Formula, Symmetry, Case, Theory, Remark, Result, expt.
NaFeO2 (sodium ferrite), C2/m, -, GGA-PBEsol, -, lattice parameter a 5.337 Å; unit-cell parameter b 2.945 Å; cell parameter along the c axis 5.588 Å; calculated density 4.433 g/cm³; average distance from each atom to its closest neighbor 2.086 Å; β (conventional cell) 109.0 °, NaFeO2 (phase not stated): density 4.05 g/cm³
Ga2 In1 N3, Cm, [010] axis strained uniaxially by -2%, HSE06@PBE, -, calculated E_gap 1.70 eV, -
rhombohedral potassium hexafluoroarsenate, R-3, [11-20] axis strained uniaxially by +3%, mBJ, -, calculated E_gap 7.96 eV, -
La2CoAlO6, P4/mmm, -, r²SCAN, -, net spin moment 0.20 μB per atom, -
Nb1 O1 Te1, -, "2D slab, with the lattice vectors of NbOSe", GGA-PBE, -, "near-Fermi-level density of states (DOS, window half-width ≈ 0.2 eV) 1.125 states/eV per atom", -
W2MoSi6, C222, -0.5% biaxial strain in the (010) plane, GGA-PBEsol, -, average volume per atom 13.2 A^3/atom, -
Na2YTe2F, Cmmm, -, GGA-PBEsol, -, min. optical phonon freq. at Γ (imag. as negative) 25.95 cm^-1, -
Ba1 Pd2, Fd-3m, with the lattice vectors of CaPd2, GGA-PBEsol, without LO-TO splitting, highest Γ-point phonon frequency 267 cm^-1, -